transition-state theory on PBEsol run on a single Co adatom at an A step (with a square microfacet) of Pd(111) (remark: the same calculation in r2SCAN+rVV10 missed its lab check on barriers; the adatom is metastable, as it's lower once it enters or rearranges the surface; only a scale, as the barrier is under 3 kT) finished: terrace diffusion hop rate per path at 400 °C = 2.7e+11 s⁻¹
HSE run on β-silicon nitride, C_Si–Ge_Si pair, charge +1, spin 1/2, about C1 symmetry, nucleus: Si with 4 N at 1.72 to 1.73 Å, 1.72 Å from the atom with the most spin (remark: the isotropic part lacks core polarization) finished: isotropic hyperfine constant a(²⁹Si) = 30.4 MHz, silicon-29 dipolar hyperfine coupling constant (A∥ − A_iso)/2 = 0.70 MHz